DFT results

clean wurtzite ZnO(10-10) surface, recoil ejection of Zn from the surface, single trajectory, Zn bonded to 3 O atoms of the slab and 0.34 Å lower than the highest atom, given 9.847 eV of kinetic energy along the outward normal, 1.34 nm² supercell, T = 0 K by r2SCAN molecular dynamics → max. Zn restoring force 4.26 eV/Å, outward z-displacement of Zn at max. force 1.50 Å, emission angle with respect to the normal at the moment the zinc escapes the surface 56 °, lateral translational energy of Zn upon detachment from the surface 0.76 eV, kinetic energy Ek of the slab as the zinc atom comes free of the surface 1.34 eV, max. displacement in the slab as the Zn gets clear 0.56 Å